r2SCAN predicts that BCo16P8Si7 (P1) (slab: large) has an E_ads of NH3 (r2SCAN) of -1.35 eV.
r2SCAN predicts that a (011)-oriented CoPRuSi surface (Pmn2_1) (slab: large) has an E_ads of NH3 (r2SCAN) of -0.85 eV.
r2SCAN gives a (110)-oriented trirutile O6Ta2V surface an E_ads of NH3 (r2SCAN) of -1.31 eV.